Simulation summary

bare Ru(0001) vs. a-SiO2 (4.1 OH/nm²), initial uptake of RuO4 after the inhibitor benzotriazole (100 Pa; a layer with a one-molecule gap in each cell wherever it stays), precursor pressure of 10 Pa | transition-state theory on r²SCAN+rVV10 (no better than guessing on published processes) (remark: this method missed its lab check on sticking probabilities; first steps on ideal surfaces, not a film's selectivity; one patch of a glass that a learned potential made; the limits are for a further step that takes 1 s or no time; the slab has a lower form; this approach missed its lab check on selectivity; uptake on Ru(0001) may be too high; uptake on SiO2 is rough) | lower limit of log10 of the uptake rate on Ru(0001) over that on SiO2 (150 °C): 11.3 | lower limit of log10 of the uptake rate on Ru(0001) over that on SiO2 (250 °C): 7.1 | lower limit of log10 of the uptake rate on Ru(0001) over that on SiO2 (350 °C): 6.5 | upper limit of log10 of the uptake rate on Ru(0001) over that on SiO2 (150 °C): 23.4 | upper limit of log10 of the uptake rate on Ru(0001) over that on SiO2 (250 °C): 8.8 | upper limit of log10 of the uptake rate on Ru(0001) over that on SiO2 (350 °C): 10.0